CaCdPF (space group P4/nmm) by GGA-PBE → bulk modulus B 56 GPa